r²SCAN predicts that an O atom (bonded to 1 In and 3 Zn; to 1 In and 4 Zn without the defect; 2.14 Å from the defect) at an O vacancy (charge +2; the missing O was bonded to 4 Zn; nearest metals Zn at 1.9 Å, Zn at 2.0 Å, Zn at 2.1 Å, Zn at 2.9 Å and Zn at 3.3 Å) in amorphous InZnO_x (In/Zn = 1/5) (remark: not checked against measurements; a learned potential made the glass; without the cell's charged background, about 0.2 eV higher per unit of positive charge; with the core hole its sign may differ) has an initial-state chemical shift of the O 1s binding energy from its mean in the defect-free film of -0.44 eV and an initial-state ΔBE(O 1s) vs. the same atom without the defect of 0.23 eV.

r²SCAN predicts that an O atom (neighbours Ga at 1.86 Å (which has 4 O), Ga at 1.90 Å (5 O), Ga at 1.90 Å (5 O)) in amorphous InGaO_x (In/Ga = 1/5) (defect-free, quenched sample 6) (remark: not checked against measurements; a learned potential made the glass) has an initial-state chemical shift of the O 1s binding energy from its mean in the defect-free film of -0.08 eV.

r²SCAN gives an O atom (bonded to 3 Ga; 3.64 Å from the defect) at interstitial H (charge -1; as H on metal; nearest metals Ga at 1.5 Å, Ga at 2.4 Å, Ga at 3.1 Å, Ga at 3.2 Å and Ga at 3.3 Å) in amorphous-phase Ga2O3 (remark: not checked against measurements; a learned potential made the glass; usually not the lowest form at this charge; without the cell's charged background, about 0.2 eV higher per unit of positive charge; with the core hole its sign may differ) an initial-state chemical shift of the O 1s binding energy from its mean in the defect-free film of -0.07 eV and an initial-state ΔBE(O 1s) vs. the same atom without the defect of -0.13 eV.

r²SCAN predicts that an O atom (bonded to 4 Zn; 3.93 Å from the defect) at interstitial H (charge +1; as a hydroxyl; nearest metals Zn at 2.4 Å, Zn at 2.5 Å, Zn at 2.7 Å, In at 2.8 Å and Zn at 3.0 Å) in amorphous In-Zn oxide (In:Zn = 1:3) (remark: not checked against measurements; a learned potential made the glass; without the cell's charged background, about 0.2 eV higher per unit of positive charge; with the core hole its sign may differ) has an initial-state chemical shift of the O 1s binding energy from its mean in the defect-free film of 0.02 eV and an initial-state ΔBE(O 1s) vs. the same atom without the defect of 0.02 eV.

r²SCAN gives an O atom (bonded to 2 In and 2 Zn; 3.35 Å from the defect) (the higher in shift of 2 such) at an O vacancy (charge 0; the missing O was bonded to 1 In and 2 Zn; nearest metals Zn at 1.7 Å, In at 1.8 Å, Zn at 2.3 Å, Zn at 3.4 Å and Zn at 3.5 Å) in amorphous InZnO_x (In/Zn = 1/1) (remark: not checked against measurements; a learned potential made the glass; the structure isn't a minimum in HSE06; with the core hole its sign may differ) an initial-state chemical shift of the O 1s binding energy from its mean in the defect-free film of 0.34 eV and an initial-state ΔBE(O 1s) vs. the same atom without the defect of 0.17 eV.

r²SCAN gives an O atom (bonded to 3 In; 2.89 Å from the defect) at an O vacancy (charge +2; the missing O was bonded to 3 In and 1 Ga; nearest metals In at 2.4 Å, In at 2.5 Å, Ga at 2.7 Å, In at 2.7 Å and Ga at 3.2 Å) in amorphous InGaO_x (In/Ga = 1/1) (remark: not checked against measurements; a learned potential made the glass; the structure isn't a minimum in HSE06; without the cell's charged background, about 0.2 eV higher per unit of positive charge; with the core hole its sign may differ) an initial-state chemical shift of the O 1s binding energy from its mean in the defect-free film of -0.51 eV and an initial-state ΔBE(O 1s) vs. the same atom without the defect of 0.39 eV.

r²SCAN gives an O atom (neighbours Zn at 1.96 Å (which has 4 O), In at 2.06 Å (5 O), Zn at 2.20 Å (4 O), In at 2.38 Å (6 O); 2.43 Å from the defect) at interstitial H (charge -1; as H on metal; nearest metals Zn at 1.7 Å, Zn at 2.0 Å, In at 2.0 Å, In at 2.8 Å and Zn at 3.3 Å) in amorphous InZnO_x (In/Zn = 1/2) (remark: not checked against measurements; a learned potential made the glass; it may ionize in a larger cell; usually not the lowest form at this charge; without the cell's charged background, about 0.2 eV higher per unit of positive charge; with the core hole its sign may differ) an initial-state chemical shift of the O 1s binding energy from its mean in the defect-free film of -0.01 eV and an initial-state ΔBE(O 1s) vs. the same atom without the defect of -0.75 eV.

r²SCAN gives an O atom (bonded to 2 Ga and 1 Zn; 3.94 Å from the defect) at interstitial H (charge -1; as a hydroxyl; nearest metals Ga at 2.5 Å, In at 2.7 Å, In at 3.0 Å, Ga at 3.1 Å and Zn at 3.1 Å) in amorphous In-Ga-Zn oxide (In:Ga:Zn = 1:2:1) (remark: not checked against measurements; a learned potential made the glass; it may ionize in a larger cell; metals trap two of the electrons, and in HSE06 such forms are almost never as stable as charge +1; without the cell's charged background, about 0.2 eV higher per unit of positive charge; with the core hole its sign may differ) an initial-state chemical shift of the O 1s binding energy from its mean in the defect-free film of -0.30 eV and an initial-state ΔBE(O 1s) vs. the same atom without the defect of -0.05 eV.

r²SCAN predicts that an O atom (bonded to 3 Ga; 2.69 Å from the defect) at an O vacancy (charge +2; the missing O was bonded to 2 Ga and 1 Zn; nearest metals Zn at 2.1 Å, Ga at 2.4 Å, Ga at 2.6 Å, Ga at 2.9 Å and Ga at 3.2 Å) in amorphous GaZnO_x (Ga/Zn = 5/1) (remark: not checked against measurements; a learned potential made the glass; without the cell's charged background, about 0.2 eV higher per unit of positive charge; with the core hole its sign may differ) has an initial-state chemical shift of the O 1s binding energy from its mean in the defect-free film of 0.59 eV and an initial-state ΔBE(O 1s) vs. the same atom without the defect of 0.36 eV.

r²SCAN predicts that an O atom (bonded to 2 Ga and 1 Zn; to 3 Ga and 1 Zn without the defect; 3.08 Å from the defect) at interstitial H (charge -1; as a hydroxyl; nearest metals Ga at 2.2 Å, Ga at 2.7 Å, Ga at 2.7 Å, Ga at 2.8 Å and In at 3.0 Å) in amorphous InGaZnO_x (In/Ga/Zn molar ratio 1/4/1) (remark: not checked against measurements; a learned potential made the glass; metals trap two of the electrons, and in HSE06 such forms are almost never as stable as charge +1; includes a lasting rearrangement of the glass; without the cell's charged background, about 0.2 eV higher per unit of positive charge; with the core hole its sign may differ) has an initial-state chemical shift of the O 1s binding energy from its mean in the defect-free film of 0.31 eV and an initial-state ΔBE(O 1s) vs. the same atom without the defect of -0.02 eV.

r²SCAN predicts that an O atom (bonded to 2 In and 2 Zn; 3.87 Å from the defect) at interstitial H (charge -1; as H on metal; nearest metals In at 1.9 Å, In at 2.5 Å, In at 2.5 Å, Zn at 2.5 Å and Ga at 2.7 Å) in amorphous In-Ga-Zn oxide (In:Ga:Zn = 2:1:3) (remark: not checked against measurements; a learned potential made the glass; usually not the lowest form at this charge; without the cell's charged background, about 0.2 eV higher per unit of positive charge; with the core hole its sign may differ) has an initial-state chemical shift of the O 1s binding energy from its mean in the defect-free film of -0.18 eV and an initial-state ΔBE(O 1s) vs. the same atom without the defect of -0.06 eV.

r²SCAN gives an O atom (neighbours Zn at 1.95 Å (which has 4 O), Ga at 2.07 Å (5 O), In at 2.21 Å (6 O), In at 2.29 Å (6 O); 3.53 Å from the defect) at an O vacancy holding one H (charge +1; as H on metal; the missing O was bonded to 2 Ga and 1 Zn; nearest metals Ga at 1.7 Å, Zn at 2.1 Å, Ga at 2.8 Å, Zn at 2.9 Å and In at 3.4 Å) in amorphous InGaZnO_x (In/Ga/Zn molar ratio 2/1/2) (remark: not checked against measurements; a learned potential made the glass; includes a lasting rearrangement of the glass; without the cell's charged background, about 0.2 eV higher per unit of positive charge; with the core hole its sign may differ) an initial-state chemical shift of the O 1s binding energy from its mean in the defect-free film of 0.26 eV and an initial-state ΔBE(O 1s) vs. the same atom without the defect of 1.15 eV.